DFT results

| Compound | Symmetry | Method | Mean density of states in a window of roughly ±0.2 eV centred on E_F [states/eV per atom] |
|---|---|---|---|
| Mo6PtAl | Pm-3 | GGA-PBE | 0.525 |